Calculated properties

When CrBr2 (space group C2/m) (pressure: 6 GPa) is calculated with r2SCAN+rVV10 (remark: not the ground state), the lowest q = 0 optical phonon frequency ν_opt (minus sign if imaginary) is 97.35 cm⁻¹.